| crystal | symmetry | system | theory | remark | result |
|---|---|---|---|---|---|
| (110)-oriented ZnF2 surface | - | reaction Zn* + 2 F* + SiH4(g) → Zn vacancy + ZnHF(g) + SiH3F(g) at a top Zn atom (originally bonded to 5 F), surface unit cell of 1.65 nm² | RPBE//r2SCAN+rVV10 | r2SCAN+rVV10 missed its lab check on which materials etch | overall reaction energy, normalized per atom removed 1.03 eV |
| the aqueous oxidation of the Si-H bond of Si(SiH3)(OH)2-H (a cluster model of silicon) by peracetic acid | - | 3 further explicit waters, etchant at 1 mol/L, multistep oxidation | ωB97M-V/SMD//B3LYP-D4 | this method missed its lab check | reactant complex (RC) electronic energy relative to infinitely separated reactants -43.7 kJ mol⁻¹; ΔE_elec of TS1 (Si–O formation, 3 H transfers) vs. separated reactants 14.8 kJ mol⁻¹; electronic energy ΔE of the first intermediate (an adduct) with the separated reactants as zero -2.1 kJ mol⁻¹; second-step (H transfer) transition-state electronic energy relative to the reactants at infinite separation -1.7 kJ mol⁻¹; ΔE_el(separated reactants → adduct IM2) -21.4 kJ mol⁻¹; electronic energy of the third transition state relative to the separated reactants (H-O forms, Si-H breaks, O-O breaks and 3 H transfers) 41.2 kJ/mol |
| wurtzite AlN with Ca on 8.33% of the cation sites and Hf on 8.33% of the cation sites | - | stress-free, one quasi-random Al40Ca4Hf4N48 cell, single domain | r2SCAN | not checked against measurements | piezoelectric stress coefficient e33 1.67 C/m²; piezoelectric stress coefficient e31 -0.62 C/m²; piezoelectric stress coefficient e15 -0.33 C/m²; effective thin-film piezoelectric coefficient e31,f -1.28 C/m² |
| amorphous SiOCN (hydrogen content 11 at.%, cell composition Si40O40N18C10H14) | - | reaction Si-O + NH3 → Si-NH2 + H-O of one molecule with one Si-O bond, avg. over 3 typical bond sites | r2SCAN on r2SCAN+rVV10 geometries | the same calculation in r2SCAN+rVV10 missed its lab check on reaction energies; the glass is a bond-switching model; at some sites the attacked bond doesn't fully break | energy of reaction from the separated gas molecule and glass, negative when energetically favored 1.87 eV |
| amorphous Al2O3 with 7.2 F per nm² | - | RuO4 adsorbed, 1.11 nm² cell | transition-state theory on HSE06-D3(BJ)//r2SCAN+rVV10 | not checked against measurements; one patch of a glass that a learned potential made; the slab has a lower form | activation energy of non-dissociative desorption at 250 °C (Arrhenius) 0.80 eV; log10(k_des/s⁻¹) for molecular desorption at 150 °C 6.5; log10(k_des/s⁻¹) for molecular desorption at 250 °C 8.4; log10(k_des/s⁻¹) for molecular desorption at 350 °C 9.6; log10(k_des/s⁻¹) for molecular desorption at 450 °C 10.4 |
| H_O in a-InZnO (In:Zn = 1:3) | - | E_F − E_CBM = 0, vs. ½O2 and ½H2 | HISS | a learned potential made the glass; not checked against measurements; some of its traps are shallow in r2SCAN, and may ionise in a larger cell | std. dev. of formation energy over sites, q = -1 0.38 eV |
| gas-phase reaction SiI(CH3)3 → Si(CH2)(CH3)2 + HI | - | - | optB88-vdW//PBE0-D3(BJ) | not checked against measurements | molar enthalpy of reaction at 298 K 292.0 kJ mol⁻¹ |
| the gas-phase dissociative ionization e⁻ + SnCl(OMe) → SnCl + OCH3⁺ (rearranged) + 2 e⁻ | - | - | B2GP-PLYP-D3(BJ)//ωB97X-D3(BJ) | not checked against measurements | thermochemical threshold at 0 K 10.68 eV |
| bixbyite In2O3 | - | Al–C complex (Al_{In}–C_{O}), charge +4, C1 symmetry, local vibrational mode: the 7th highest of 7 found about its light atoms, mostly of atoms other than the defect's C and Al, in a phonon gap | r2SCAN | further local modes may be missing | proportion of the vibrational mode's kinetic energy carried by an O neighbour 1.77 Å away from the Al of the defect (greater share of 2 such neighbours) 0.13; fraction of the mode's kinetic energy on one In atom 2.85 Å from the defect Al atom 0.10; KE(defect Al)/KE(mode) 0.07; fraction of the mode's kinetic energy on one O atom 1.75 Å from the defect Al atom 0.07; fraction of the mode's kinetic energy on an O atom 1.77 Å from the defect's Al (smaller fraction of 2 such atoms) 0.02 |
| surface reaction SiHOCH(CH2N(CH3)2)(CH3)(ads) → SiOCH(CH2N(CH3)2)(CH3)(ads) + H(ads) on NiSi2(111) with Si termination | - | - | RPBE//rev-vdW-DF2 | not checked against measurements | ΔE of reaction with adsorbates at infinite separation -0.01 eV |
| pristine Co(0001) | - | surface Co atom (bonded to H and 9 Co, and to Si of the adsorbate; 0.1 Å above the adsorbate-free surface's top heavy atom) beside reacted SiHMe3 (split into C3H9Si (on Co) and H (on Co)), surface coverage 1.19 nm⁻² | r2SCAN+rVV10 | other products may be lower | bond distance R(Co–H) 1.76 Å; length of the shortest cobalt–cobalt bond 2.45 Å; largest bond length d(Co–Co) 2.50 Å; surface–adsorbate Co–Si bond length 2.65 Å |
| solid Ti(NO3)4 | - | molecular crystal, space group P21/c, 4 formula units per primitive cell | rev-vdW-DF2 | - | density 2.216 g cm⁻³; lattice parameter along the unique axis 13.530 Å; lowest optical phonon frequency at q = 0 23 cm-1 |
| Si3≡Si• dangling bond near the Al2O3/Si(001) interface | - | 0.9 Å into the Si from interface 1, the upper (001) face of Si against Al2O3, total charge +1, reaction: Si-H + H in a bond of the channel → bare Si + H2 | r2SCAN | one path at one site in one model; an end point may not be fully relaxed; the path dips below its start; the path dips below its end; the same calculation in HSE06 missed its lab check | reaction energy 0.26 eV |
| one Mo atom on free-standing single-layer h-BN with one missing B atom, under 2% biaxial tensile strain | - | - | rev-vdW-DF2 on r2SCAN+rVV10 geometries | the same calculation in r2SCAN+rVV10 missed its lab check | E_b at the lowest-energy site, relative to the free atom (positive = bound) 9.81 eV; saddle-point energy for passing through, measured from the free-atom limit -8.13 eV; energy relative to an adatom on the pristine sheet at its deepest site -9.54 eV; ΔE_TS for passing through the sheet (ref. adatom on pristine sheet) -7.86 eV |
| zinc-blende GaP | F-43m | O on P's site, in its lowest form at each charge | DD-r2SCAN | not checked against measurements | Ω_rel for q = +1 with E_F at the valence-band maximum -10.2 Å³; ΔV_rel (q = +1, E_F = E_C) -13.1 Å³; ∂E^f/∂ε_biax, (001) plane, tensile ε > 0, q = +1, E_F = VBM 66 meV/%; strain derivative of the defect formation energy for uniaxial stress along [110] (tensile strain positive), charge state +1, E_F at the VBM, minimum over defect orientations 0 meV/%; max. dE_f/dε over orientations (uniaxial stress ∥ [110], tensile ε > 0, q = +1, E_F = E_VBM) 65 meV/% |
| vacancy-compensated Ni-doped ZrO2 (monoclinic, P21/c) with 6.25% Ni on cation sites and 3.12% vacancies on O sites | - | fully relaxed, single Zr30Ni2O62 SQS | r2SCAN+rVV10 | - | Bader charge of Ni (average) 1.30 e; Bader charge of Zr (average) 2.68 e; Bader charge of O (average) -1.34 e |